tetragonal Co2SrGe2 (space group I4/mmm) was studied in r²SCAN, where its V/N equals 18 Å^3/atom.

Within r2SCAN+rVV10, monoclinic CaNaSbTe3 (space group Cm) is found to have a V/N of 32 Å^3/atom.